Computed values

methylated amorphous SiO2 (a model of SiOCH), with 2.8 Si-CH3 and 1.4 OH per nm², reaction O-H* + RuCpEt(CO)2 → O-Ru(C5H5)(CO)2* + C2H6 (RuCpEt(CO)2 = dicarbonyl(cyclopentadienyl)(ethyl)ruthenium) at a full inhibitor layer of (dimethylamino)trimethylsilane (bound by SiMe3(NMe2) + H* → SiC3H9* + C2H7N; 0.7 per nm²), 1.45 nm² cell / ωB97M-V//r2SCAN+rVV10 (remark: not checked against measurements; one patch of a glass that a learned potential made; the slab may have a lower form) / E(adsorbed products) − E(separated reactants): -0.12 eV / ΔE, separated reactants → separated products: 0.20 eV
CH3C(CH)(CH3)NH2* + O* -> CH3C(C)(CH3)NH2* + OH* on Ru (0001) / optB88-vdW//rev-vdW-DF2 (remark: not checked against measurements) / ΔEr (each adsorbed species calculated separately): 0.19 eV
Mo (110), bare, reaction SiMe3(NHSiMe3) → hmds* + H* (by N-H scission; SiMe3(NHSiMe3) = hexamethyldisilazane), A = 1.12 nm² per cell / RPBE//r2SCAN+rVV10 (remark: not checked against measurements) / E(adsorbed products) − E(separated reactants): 0.99 eV